rhombohedral BaMgC2N4 in R-3m | DD-r2SCANH | computed smallest direct gap 4.745 eV
K2LiGaF6 in Fm-3m, at 2.5 GPa | revPBE0 | computed smallest direct gap 9.979 eV
Mg2TiO4 in Imma, at 4 GPa | HSE06 | computed smallest direct gap 5.212 eV
orthorhombic C2Cl4N3As in Cmcm | HISS | computed smallest direct gap 4.822 eV